Calculated properties

With r2SCAN meta-GGA, we obtain for orthorhombic CdAg2GeSe2Te2 (space group Fmm2) a formation energy of -0.27 eV/atom.
Calculations on orthorhombic Zr2HfSc (space group Pnma) with r2SCAN meta-GGA yield a density of electronic states g(E) within roughly 0.4 eV on either side of the Fermi level of 0.925 states/eV per atom.
Calculations on a neutral N vacancy (next to 2 Al and 4 Sc) in Sc4AlN5 (space group I4/m) (30-atom cell) with HSE06 hybrid DFT yield a computed largest energy gap near the Fermi level of 0.644 eV and a computed energy gap between occupied and unoccupied states of 0.000 eV.
With r2SCAN meta-GGA, we obtain for K replacing Cs in monoclinic In2TlCsI4 (space group P2/m) (1-in-4 replacement) an energy of substitution of 0.01 eV.
With HSEsol, we obtain for the (010) surface of monoclinic In2B2As3Sb (space group Cm) (thickness t = 7.4 Å) a computed lowest direct band-gap energy E_dir of 1.244 eV.
Calculations on the (100) surface of orthorhombic ZnNi2Ca2 (space group Immm) (thickness t = 8.2 Å) with PET-OMat-S (machine-learned potential) yield a surface energy of 0.85 J/m^2.
Calculations on the (010) surface of monoclinic CrTiHf2C4 (space group C2/m) (thickness t = 6.3 Å) with HSE12s (remark: doubtful) yield a work function Φ of 3.28 eV.
With HSE06 hybrid DFT, we obtain for P replacing S in tetragonal Zn3Be2SSe4 (space group I-4m2) (1-in-5 replacement) an energy of substitution of 2.65 eV.
With SevenNet-l3i5 (machine-learned potential), we obtain for the (11-20) surface of trigonal Cu2CaBaSi2 (space group P-3m1) (thickness t = 4.1 Å) a surface energy of 0.91 J/m^2.
Calculations on the (100) surface of CrRu3 (space group Imm2) (5.3 Å film) with GGA-PBEsol yield a density of electronic states g(E) within roughly 0.2 eV on either side of the Fermi level of 1.344 states/eV per atom.
Calculations on Sr replacing Ca in rhombohedral Cu3CaS3 (space group R-3) (1-in-8 replacement) with SevenNet-l3i5 (machine-learned potential) yield an energy of substitution of 0.13 eV.
Calculations on Pd replacing Ge in BGO (bismuth orthogermanate) (1-in-6 replacement) with r2SCAN meta-GGA yield a net spin magnetisation per cell of 2 Bohr magnetons and a largest local spin magnetic moment μ_spin of 0.733 Bohr magnetons.
With PET-OMat-S (machine-learned potential), we obtain for neutral interstitial In in tetragonal BiSn2In9 (space group P4/mmm) (24-atom cell, chemical potentials of the pure elements) a defect formation enthalpy ΔHf of 0.85 eV.
With DFT-LDA, we obtain for tetragonal FeCd4OSe4 (space group I-4) a density of electronic states g(E) within roughly 0.2 eV on either side of the Fermi level of 0.477 states/eV per atom, a spin polarization near EF of -97.31 % and a largest local spin magnetic moment μ_spin of 3.476 Bohr magnetons.
Calculations on tetragonal CoRh8 (space group I4/mmm) with PBEsol+DMFT (remark: not the ground state) yield a computed band gap Eg of 0.00 eV.
With HSE06 hybrid DFT, we obtain for Ag3VS3Se (space group R3m) a computed largest energy gap near the Fermi level of 1.691 eV and a computed energy gap between occupied and unoccupied states of 1.691 eV.
Calculations on a (110) film of ZnCoIr2 (approx. thickness 8 Å, Ru instead of the outermost Co) with r2SCAN meta-GGA yield a density of electronic states g(E) within roughly 0.2 eV on either side of the Fermi level of 0.832 states/eV per atom, a spin polarization near EF of -6.61 % and a largest local spin magnetic moment μ_spin of 1.993 Bohr magnetons.
With r2SCAN meta-GGA, we obtain for the (110) surface of Mn5ZnGa4 (space group P4/mmm) (7.6 Å film) a computed band gap Eg of 0.00 eV.
With LAK, we obtain for tetragonal PbSnPd4Sc4 (space group P4/m) (remark: doubtful: it includes the strain energy of another functional's geometry) a mixing energy relative to Sc2Pd2Sn and Sc2Pd2Pb in the P4/mbm structure of -0.701 meV per atom.
With GGA-PBEsol, we obtain for the (100) surface of CaRh2GeP (space group I4mm) (6.0 Å film) a surface energy of 1.48 J/m^2.
With GAM, we obtain for neutral interstitial Sn in monoclinic Sn2Pb6Se7Te (space group Pm) (32-atom cell, chemical potentials of the pure elements) (remark: doubtful: it includes the strain energy of another functional's geometry) a defect formation enthalpy ΔHf of 3.12 eV.
With MGGAC, we obtain for Bi replacing Si in β-cristobalite silicon(IV) oxide (space group I-42d) (12.5% Bi substitution) a net spin magnetisation per cell of 1.001 Bohr magnetons and a largest local spin magnetic moment μ_spin of 0.182 Bohr magnetons.
Calculations on S replacing O in rhombohedral WK3O3F3 (space group R3) (1-in-9 replacement) with HSE06 hybrid DFT yield a length of lattice vector a of 6.275 Å, a cell parameter along the c axis of 15.83 Å, a d_avg (doped site to nearest atom) of 2.257 Å and a change in cell volume per atom of 3.866 %.
With BEEF-vdW, we obtain for the (100) surface of tetragonal GaIn4AsSb4 (space group I-4m2) (thickness t = 4.5 Å) a computed band gap Eg of 0.78 eV.